Calculations on thermal ALD of Ni on Ni(111) from Ni(EtCp)2, then O2, then NH3 (doses: 10 Pa for 2 s then 100 Pa for 10 s then 100 Pa for 10 s, with 5 s purges) with a mean-field microkinetic model on optB88-vdW//rev-vdW-DF2 (worse than guessing on published processes) (remark: this model missed its lab check; the model has no sink for the precursor's carbon, so any that stays limits growth; saturation is unsure, as dense layers rebuild the surface; no growth of Ni, with solid NiO favoured; that may be false, as this functional puts deposition too far uphill) yield a net Ni growth per cycle (100 °C) of 0.00 atoms/nm².